Simulation summary

elemental silicon (Si), carbon–gold complex (C_Si–Au_Si), trigonal C_3v center, charge q = -1 | RPBE at r²SCAN's lattice | C–Si separation averaged over 3 neighbours of the defect's carbon atom (64-site supercell, single-k-point sampling) 1.938 Å